crystal & system & method & remark & result \\
\hline
P-substituted β-Ga$_{2}$O$_{3}$ (C2/m, P on Ga sites, P/(P+Ga) = 8.33 at.%, 3.2×10²¹ cm⁻³) & neutral dopants periodically arranged on C$_{s}$ sites with 4-fold oxygen coordination, undoped lattice constants from r2SCAN, SOC omitted & TASK on r²SCAN geometries & not checked against measurements; another form is close in energy, and other methods may prefer it & dopant scattering potential for electrons (rms matrix element times cell volume, between states 0.87 Å⁻¹ apart and 1.74 eV from the band edge) 100 eV Å³ \\
Si$_{3}$Ge (P-4m2) with a substitutional Pb concentration of 7.5×10²⁰/cm³ (2.08% of Si lattice sites) & long-range-ordered alloy, q = 0 dopant with periodic images, nearest neighbors 2 Si and 2 Ge, r2SCAN lattice of the undoped host, site point group mm2, no SOC & LAK on r²SCAN geometries & not checked against measurements; another form is close in energy, and other methods may prefer it & dopant scattering potential for electrons (rms matrix element times cell volume, between states 0.57 Å⁻¹ apart and 0.21 eV from the band edge) 45 eV Å³ \\
2H-phase WS$_{2}$ (P63/mmc) with 6.25% substitution of I for S (dopant density 2.3×10²¹ cm⁻³) & ordered uncharged dopants in a bulk layered crystal, r2SCAN+rVV10-optimized lattice of the undoped material, spin-orbit effects ignored & r²SCAN on r²SCAN+rVV10 geometries & not checked against measurements & dopant scattering potential for electrons (rms matrix element times cell volume, between states 1.14 Å⁻¹ apart and 0.01 eV from the band edge) 51 eV Å³ \\
cubic SrTiO$_{3}$ (Pm-3m) with Ge/(Ge+Ti) = 6.25% (1.0×10²¹ cm⁻³) & neutral dopants arranged periodically, fixed undoped r2SCAN cell, without spin-orbit interaction & TASK on r²SCAN geometries & not checked against measurements & dopant scattering potential for electrons (rms matrix element times cell volume, between states 0.80 Å⁻¹ apart and 0.09 eV from the band edge) 77 eV Å³ \\
diamond (space group Fd-3m) doped with 3.12 at.% substitutional antimony on carbon sites (5.5×10²¹ atoms/cm³) & neutral dopants arranged periodically, fixed undoped r2SCAN cell, without spin-orbit interaction & TASK on r²SCAN geometries & not checked against measurements & dopant scattering potential for electrons (rms matrix element times cell volume, between states 1.25 Å⁻¹ apart and 0.34 eV from the band edge) 24 eV Å³ \\
cubic SrTiO$_{3}$ (Pm-3m) with Si/(Si+Ti) = 12.5% (2.1×10²¹ cm⁻³) & neutral dopants arranged periodically, fixed undoped r2SCAN cell, without spin-orbit interaction & LAK on r²SCAN geometries & not checked against measurements & dopant scattering potential for electrons (rms matrix element times cell volume, between states 0.80 Å⁻¹ apart and 0.09 eV from the band edge) 43 eV Å³ \\
I-substituted SnO$_{2}$ (P42/mnm, O-site dopant fraction x = 2.08%, N_I = 1.1×10²¹ cm⁻³) & q = 0 dopants in a periodic supercell, undoped-host r2SCAN lattice parameters, site symmetry C$_{s}$, scalar-relativistic & TASK on r²SCAN geometries & not checked against measurements; another form is close in energy, and other methods may prefer it & dopant scattering potential for electrons (rms matrix element times cell volume, between states 0.65 Å⁻¹ apart and 1.50 eV from the band edge) 120 eV Å³ \\
B-site-doped BP (F-43m) with 6.7×10²⁰ Ge atoms per cm³ (1.56% of that sublattice) & neutral dopants arranged periodically, fixed undoped r2SCAN cell, without spin-orbit interaction & LAK on r²SCAN geometries & not checked against measurements & dopant scattering potential for electrons (rms matrix element times cell volume, between states 0.69 Å⁻¹ apart and 0.04 eV from the band edge) 10 eV Å³ \\